Simulation summary

formula	case	method	remark	result
polar orthorhombic (Pca21) HfO2 with Sr on 9.38% of the cation sites and compensating vacancies on 4.69% of the O sites	stress-free, one quasi-random Hf29Sr3O61 cell, single domain, axis 1 the long one and 3 along the polarization as counted from fluorite	DFT (r2SCAN)	not checked against measurements; the polar phase is strongly distorted; uncertain, as one strain is very soft; functionals disagree widely	piezoelectric coefficient d33 -1.8 pm/V
amorphous InGaZnO4	O atom (neighbours Ga at 1.84 Å (which has 4 O), Ga at 1.93 Å (4 O), Zn at 2.11 Å (5 O), In at 2.39 Å (4 O); 2.43 Å from the defect) at an O vacancy holding one H (charge +1; as H on metal; the missing O was bonded to 3 In and 1 Ga; nearest metals In at 1.9 Å, In at 2.1 Å, Ga at 2.4 Å, In at 2.4 Å and Ga at 3.3 Å)	DFT (r2SCAN)	such values missed their lab check; a learned potential made the glass; includes a lasting rearrangement of the glass	¹⁷O NMR quadrupolar coupling parameter C_Q -3.32 MHz; asymmetry ηQ of the quadrupole coupling tensor 0.39